Calculated properties

Crystal	Method	Most stable charge with Fermi level in mid gap [e]
in-layer Se interstitial defect in free-standing ML 2H-WSe2	rev-vdW-DF2	0.00
O on Se's site in free-standing monolayer 1T-HfSe2	rev-vdW-DF2	0.00